Simulation summary

ZnSiAsBi (space group R3m), As-site S, site fraction 1/7 | DFT-PBE | substitution energy -0.36 eV
HfZr3N4 (space group Pmmm), O substituting for N (site 3 of 3), 1 in 16 | AM05 (remark: doubtful: it includes the strain energy of another functional's geometry) | substitution energy -1.14 eV
ordered AcOBr0.5Cl0.5 (space group P4mm), Cl-site I, site fraction 1/4 | DFT (LDA) (remark: doubtful: it includes the strain energy of another functional's geometry) | substitution energy 1.28 eV
WZr4C5 (space group R-3m), Zr-site Ti (site 1 of 2), site fraction 1/16 | DFT-r2SCAN (remark: doubtful: it includes the strain energy of another functional's geometry) | substitution energy 0.27 eV
TaN (space group P-3m1), N-site C, -1.5% (0001) epitaxial strain, dopant fraction 1/18 | DFT-PBEsol | substitution energy 1.73 eV
half-Heusler NiScSb, Ni-site Co, site fraction 1/8 | DFT-PBE | substitution energy 0.63 eV
Mg5Se2Te3 (space group C2/m), Mn substituting for Mg (site 3 of 3), 1 in 15 | DFT-r2SCAN | substitution energy 1.02 eV
HfSeS (space group P3m1), Hf-site Al (site 1 of 2), site fraction 1/8 | SevenNet-0+D3(BJ) (machine-learned potential) | substitution energy 2.06 eV